DFT results

r2SCAN+rVV10//rev-vdW-DF2 gives the NH(ads) layer on MoSi2(110) (tetragonal phase, Mo/Si-term.) (A = 1.25 nm²) (remark: not checked against measurements; the surface itself rearranges; at best metastable in rev-vdW-DF2; may be far too high, as forms that rebuild the surface were set aside) a mean reaction energy per adsorbate for forming the adlayer from NH3(g) and H2(g), at 15.2 nm⁻² of 0.31 eV.